crystal  space group  case  functional  remark  formation enthalpy [eV]
BaSbAsO6  P312, #149  point defect H_i^0, 27-atom simulation cell, with respect to the elemental phases  r²SCAN  -  1.1
Ga6As5Sb  Pm, #6  point defect Vac_Ga^0 (site 6 of 6), 48-atom simulation cell, with respect to the elemental phases  SOGGA  doubtful: it includes the strain energy of another functional's geometry  2.6